Computed values

1. ordered Cd0.2Zn0.8Te (P3m1): DFT (r2SCAN) frequency of the lowest Γ-point optical mode (negative values denote imaginary frequencies) 15.58 1/cm, direction-averaged optical dielectric constant 7.636, static refractive index n(0) averaged over directions 2.763
2. Li2MgPbSe4 (I-4): DFT-PBEsol frequency of the lowest Γ-point optical mode (negative values denote imaginary frequencies) 53.34 1/cm
3. HfTiRuPtSb2 (Cc), +0.8% uniaxial strain along [010]: DFT (r2SCAN) frequency of the lowest Γ-point optical mode (negative values denote imaginary frequencies) 94.11 1/cm
4. Ni3Ga (Pm-3m): hybrid DFT (HSE06) frequency of the lowest Γ-point optical mode (negative values denote imaginary frequencies) 181.9 1/cm
5. palmierite-type Ba3Nb2O8 (R-3m), -2.4% biaxial strain in the (0001) plane: DFT (r2SCAN) frequency of the lowest Γ-point optical mode (negative values denote imaginary frequencies) -26.47 1/cm, direction-averaged optical dielectric constant 3.631, static refractive index n(0) averaged over directions 1.906, linear birefringence (e-ray index minus o-ray index) 0.028
6. Ti6CN5 (P-3m1): PET-OMat-S (machine-learned potential) frequency of the lowest Γ-point optical mode (negative values denote imaginary frequencies) 115.8 1/cm
7. HgAl4As4Se (R3m), on the lattice of HgGa4As4Se: DFT (r2SCAN) frequency of the lowest Γ-point optical mode (negative values denote imaginary frequencies) 24.64 1/cm
8. CdI2-type germanium(II) iodide, +0.75% biaxial strain in the (0001) plane: rVV10 frequency of the lowest Γ-point optical mode (negative values denote imaginary frequencies) 58.58 1/cm
9. Sc2HfIr2 (P-3m1), +2.25% uniaxial strain along [11-20], other dimensions held: DFT (r2SCAN) frequency of the lowest Γ-point optical mode (negative values denote imaginary frequencies) 114.0 1/cm
10. BaIrAs2 (R-3m): SevenNet-0 (machine-learned potential) (remark: doubtful: it relaxed to a cell whose proportions differ from the given one's by over 8%) frequency of the lowest Γ-point optical mode (negative values denote imaginary frequencies) 50.84 1/cm
11. SnPt2S2Se4 (C2): PET-OMat-S+D3(BJ) (machine-learned potential) (remark: doubtful: it relaxed to a cell whose proportions differ from the given one's by over 8%) frequency of the lowest Γ-point optical mode (negative values denote imaginary frequencies) 68.29 1/cm
12. wolframite-type GaTaO4 (P2/c), -1% uniaxial strain along [100]: DFT (r2SCAN) frequency of the lowest Γ-point optical mode (negative values denote imaginary frequencies) 116.1 1/cm, direction-averaged optical dielectric constant 4.623, static refractive index n(0) averaged over directions 2.150
13. 2H-ScCuO2, +2% uniaxial strain along [0001], other dimensions held: DFT (r2SCAN) frequency of the lowest Γ-point optical mode (negative values denote imaginary frequencies) 62.00 1/cm, direction-averaged optical dielectric constant 5.463, static refractive index n(0) averaged over directions 2.337, linear birefringence (e-ray index minus o-ray index) -0.172
14. BaLaAgS3 (Cmcm): DFT (r2SCAN) frequency of the lowest Γ-point optical mode (negative values denote imaginary frequencies) 48.26 1/cm
15. Na4AuI2Cl (P2/m): DFT (r2SCAN) frequency of the lowest Γ-point optical mode (negative values denote imaginary frequencies) 31.91 1/cm, direction-averaged optical dielectric constant 3.553, static refractive index n(0) averaged over directions 1.885
16. NbTaWMo (Cmm2): DFT-PBEsol frequency of the lowest Γ-point optical mode (negative values denote imaginary frequencies) 95.59 1/cm, λ 0.307, electronic mean free path at room temperature 13.14 nm
17. KNaCdO2 (C2/m): MACE-MPA-0 (machine-learned potential) frequency of the lowest Γ-point optical mode (negative values denote imaginary frequencies) 53.85 1/cm
18. fluorite-type platinum dialuminide (Fm-3m), +2.25% shear strain between [001] and [110]: PET-MAD-S 1.6 (machine-learned potential) frequency of the lowest Γ-point optical mode (negative values denote imaginary frequencies) 228.7 1/cm
19. TiIrCuAl (F-43m): DFT-PBEsol frequency of the lowest Γ-point optical mode (negative values denote imaginary frequencies) 108.9 1/cm, λ 0.864, electronic mean free path at room temperature 1.740 nm
20. Na3AgI3Br (Pm-3m): vdW-DF-cx frequency of the lowest Γ-point optical mode (negative values denote imaginary frequencies) 29.81 1/cm
21. Fe2BiSbO8 (Immm), +2.4% uniaxial strain along [100]: DFT-PBEsol frequency of the lowest Γ-point optical mode (negative values denote imaginary frequencies) 23.81 1/cm
22. LiCu3TiTe4 (P-43m), +1.5% biaxial strain in the (111) plane: HSEsol+SOC frequency of the lowest Γ-point optical mode (negative values denote imaginary frequencies) 57.06 1/cm
23. CsLiTe (P-6m2): PBEsol+D3(BJ) frequency of the lowest Γ-point optical mode (negative values denote imaginary frequencies) 74.18 1/cm
24. Fe2RuGa3 (P4/mmm): DFT (r2SCAN) (remark: doubtful: it relaxed to a cell whose proportions differ from the given one's by over 8%) frequency of the lowest Γ-point optical mode (negative values denote imaginary frequencies) 85.21 1/cm